DFT results

According to r²SCAN, GaZnAgS3 [Cm, No. 8] has a formation energy of -0.7 eV/atom.
At the GGA-PBEsol level, a (11-24)-oriented surface of PdThSi [P63mc, No. 186] shows a surface energy of 1.5 J/m2.
According to DD-r²SCANH with spin-orbit coupling, BaP2F12 [P-4m2, No. 115] has an excess of the least direct gap over the band gap by DD-r2SCANH of 0.00 eV.
According to r²SCAN, a (11-20)-oriented surface of Ba7SnB6O18 [R-3, No. 148] has a surface energy of 0.8 J/m2.